DFT results

WGeSi (010) [Cm], 6.9 Å thick
functional: DFT (r2SCAN)
remark: doubtful: it includes the strain energy of another functional's geometry
E_surf: 2.09 J/m^2

MoP (molybdenum monophosphide) [P-6m2], (11-20) facet, 6.4 Å thick
functional: DFT (LDA)
E_surf: 2.79 J/m^2

covellite CuS [P63/mmc], (0001) surface, 13.5 Å film
functional: DFT (PBE)
remark: doubtful: it includes the strain energy of another functional's geometry
E_surf: 0.65 J/m^2

In5N2As3 (11-20) [R3m], 7.9 Å thick
functional: DFT (r2SCAN)
remark: doubtful: it includes the strain energy of another functional's geometry
E_surf: 0.33 J/m^2

Heusler Ru2FeSi (110), 8.3 Å thick
functional: DFT (r2SCAN)
remark: doubtful: it includes the strain energy of another functional's geometry
E_surf: 2.50 J/m^2

Ge2STe (010) [Cm], 11.9 Å thick
functional: DFT (LDA)
E_surf: 0.43 J/m^2

CaO (burnt lime), (001) facet, 14.5 Å thick
functional: DFT (PBE)
E_surf: 0.64 J/m^2
observed: CaO (Fm-3m): mean surface energy = 1.31 J/m² (298 K, surface enthalpy)

AgCuSnSe3 [Cm], (010) surface, 6.2 Å film
functional: DFT (PBEsol)
E_surf: 0.36 J/m^2

PtNiSi2 (110) [P4mm], 9.2 Å thick
functional: DFT (PBEsol)
remark: doubtful: the cells may differ in a second way, such as a distortion that only some of them made, so their differences needn't come from the stated change
E_surf: 0.93 J/m^2

ScNbCo2Sb2 (11-20) [R3m], 6.3 Å thick
functional: DFT (PBE)
E_surf: 1.78 J/m^2

Ga2Te3 (gallium sesquitelluride) [Cc], (010) facet, 12.9 Å thick
functional: PET-MAD-S 1.6 (machine-learned potential)
E_surf: 0.30 J/m^2

ZrTiN2 (100) [Pmmn], 9.3 Å thick
functional: PET-OMat-S (machine-learned potential)
E_surf: 2.09 J/m^2